optB88-vdW//rev-vdW-DF2 run on H-transfer step from adsorbed CCH2CHC to the Ir(211) surface, CCH2CHC* → CCHCHC* + H* (remark: not checked against measurements) finished: reaction energy (each species adsorbed separately) = -0.15 eV